Simulation summary

crystal & symmetry & case & theory & result \\
\hline
La3Cu & Pnma & (100) surface, 10.5 Å film & WC & electron work function 2.2 eV \\
rhombohedral Sb2Te3 & R-3m & - & LDA & computed highest occupied to lowest unoccupied eigenvalue gap 0.055 eV \\
Zn$_2$HgMgS$_4$ & R3m & - & r²SCAN & formation energy -0.9 eV/atom \\
GeAs$_2$Te$_4$ & Cm & - & LDA & computed VBM–CBM gap 0.0 eV \\
SrTiO3 & R-3 & (11-20) surface, 5.4 Å film & HSE & average nearest-neighbour interatomic distance 1.957 Å; geometric slab thickness excluding atomic radii 4.733 Å; minimum nearest-neighbour distance 1.767 Å \\
PtSn$_2$S$_6$ & C2/m & atomically thin sheet, 2-layer & MACE-MPA-0+D3(BJ) (machine-learned potential) & energy of cleavage 0.5 J/m² \\
AuFrCl$_3$ & I4/mmm & Zn on the Au site (4-fold site), substitution level 1/8 & r²SCAN+rVV10 & computed largest eigenvalue gap in the neighborhood of the Fermi level 1.480 eV; computed highest occupied to lowest unoccupied eigenvalue gap 0.000 eV \\
Zn$_3$Rh$_4$Sb & I4/mmm & - & r²SCAN+D3(BJ) & formation energy -0.5 eV/atom \\